SevenNet-l3i5+D3(BJ) (machine-learned potential) predicts that NbLuS2O2 (C2) (remark: doubtful: the cell and its end members may not have kept one structure) has an excess enthalpy over a mechanical mixture of C2/c LuNbO4 and C2/c LuNbS4 of 122.7 meV atom⁻¹.